Calculated properties

Within r²SCAN, tantalum disilicide (TaSi2) (space group No. 180) (C40, [01-10](0001) shear, all other σij = 0) is found to have a relative volume change at 1.4% shear strain of 0.0 %, a relative volume change at 3.5% shear strain of 0.0 %, a relative volume change at 7% shear strain of 0.1 %, a relative volume change at 10.5% shear strain of 0.2 %, a relative volume change at 14% shear strain of 0.5 % and a relative volume change at 17.5% shear strain of 0.8 %.

An ordered alloy with Al on 1 of 16 Ru sites in Ru (space group P63/mmc) (neutral Ru15Al cell of symmetry P-6m2, in tension along [0001], other stresses relaxed) was studied in r²SCAN (remark: run without spin, though a magnetic state lies lower at the highest stress), where its volume change at 1% tensile strain equals 0.5 %, its volume change at 2.5% tensile strain equals 1.3 %, its volume change at 5% tensile strain equals 2.7 %, its volume change at 7.5% tensile strain equals 4.3 %, its volume change at 10% tensile strain equals 5.7 % and its volume change at 12.5% tensile strain equals 7.1 %.

cadmium telluride (CdTe) (space group No. 216) (compression ∥ [100], all other σij = 0) was studied in r²SCAN, where its change in volume when compressed to 0.8% strain equals -0.2 %, its change in volume when compressed to 2% strain equals -0.4 %, its change in volume when compressed to 4% strain equals -0.8 %, its change in volume when compressed to 6% strain equals -1.2 %, its change in volume when compressed to 8% strain equals -1.7 % and its change in volume when compressed to 10% strain equals -2.2 %.

Within r²SCAN+rVV10, tungsten disulfide (WS2) (space group No. 194) (2H phase, stretched in the [10-10] direction, transverse and shear stresses relaxed) is found to have a volume change at 1% tensile strain of 0.6 %, a volume change at 2.5% tensile strain of 1.6 %, a volume change at 5% tensile strain of 3.1 %, a volume change at 7.5% tensile strain of 4.6 %, a volume change at 10% tensile strain of 6.0 % and a volume change at 12.5% tensile strain of 7.5 %.

Within r²SCAN, tantalum trialuminide (TaAl3) (space group No. 139) (D022 structure, shear on (001) along [010] at a constant hydrostatic tension of 2 GPa, all other stress components relaxed, stress and strain measured from the hydrostatic state) (remark: past the first instability in r2SCAN) is found to have a relative volume change at 21% shear strain of 3.9 %, a relative volume change at 24.5% shear strain of 5.1 %, a relative volume change at 28% shear strain of 6.4 %, a relative volume change at 29.7% shear strain of 7.0 %, a relative volume change at 31.5% shear strain of 7.6 % and a relative volume change at 33.2% shear strain of 8.2 %.

ruthenium monosilicide (RuSi) (space group No. 221) ((110)[001] shear with a fixed superimposed hydrostatic pressure of 4 GPa, other stresses relaxed to their hydrostatic values, stress and strain in excess of the hydrostatic preload) was studied in r²SCAN, where its relative volume change at 1.4% shear strain equals 0.0 %, its relative volume change at 3.5% shear strain equals 0.1 %, its relative volume change at 7% shear strain equals 0.4 % and its relative volume change at 10.5% shear strain equals 0.9 %.

Within r²SCAN, magnesium aluminate (MgAl2O4) (space group No. 227) (spinel structure, sheared along [1-10] on (111), with the other stress components free to relax) (remark: past the first instability in r2SCAN) is found to have a relative volume change at 45.5% shear strain of 0.3 %.

Within r²SCAN, gallium antimonide (GaSb) (space group No. 216) (stretched along [100] with all other stress components relaxed to a constant 2 GPa hydrostatic tension, stress and strain in excess of their hydrostatic values) is found to have a volume change at 1% tensile strain of 0.5 %, a volume change at 2.5% tensile strain of 1.2 %, a volume change at 5% tensile strain of 2.6 %, a volume change at 7.5% tensile strain of 4.1 %, a volume change at 10% tensile strain of 5.6 % and a volume change at 12.5% tensile strain of 7.4 %.

Within r²SCAN, a periodically ordered alloy containing 1 Sc_Ga per 4 Ga lattice sites in gallium nitride (GaN) (space group No. 186) (WZ, Ga3ScN4 cell, P3m1, net charge 0, full Sc (0001) planes, pure shear on the (10-10)[-12-10] slip system, other σij relaxed) (remark: a metastable form, as the cell has a lower one with no load) is found to have a relative volume change at 1.4% shear strain of 0.0 %, a relative volume change at 3.5% shear strain of 0.0 %, a relative volume change at 7% shear strain of -0.1 %, a relative volume change at 10.5% shear strain of -0.3 %, a relative volume change at 14% shear strain of -0.6 % and a relative volume change at 17.5% shear strain of -1.0 %.

Within r²SCAN, a periodically ordered alloy containing 1 Sc_W per 16 W lattice sites in tungsten (W) (space group No. 229) (uncharged W15Sc ordered cell, symmetry Pm-3m, pulled along [100] under uniaxial stress) is found to have a volume change at 1% tensile strain of 0.4 %, a volume change at 2.5% tensile strain of 1.1 %, a volume change at 5% tensile strain of 2.3 %, a volume change at 7.5% tensile strain of 3.3 %, a volume change at 10% tensile strain of 4.1 % and a volume change at 12.5% tensile strain of 4.9 %.